DFT results

* RuSeS(111) slab (space group P2₁3), 3 S termination above Se, from the bulk band edges: HSE06 E_vac − E_CBM 5.29 eV
* Ca3SbBO3 (space group P63/mmc), Tm on Ca's site, site 2b at 0 0 0.25: r²SCAN with HSE06 band edges (remark: further charges may be stable; 4f levels left out) ε(+/0) − Ev 2.54 eV, Ec − ε(+/0) 0.36 eV
* α-quartz GeO₂, migration of the N interstitial, charge state -1: HSE06 3D migration barrier 1.88 eV
* beta-TaON (space group P21/c), O vacancy: HSE06 (remark: further charges may be stable) ε(2+/+) − Ev 2.35 eV, Ec − ε(2+/+) 0.80 eV, ε(+/0) − Ev 2.68 eV, Ec − ε(+/0) 0.47 eV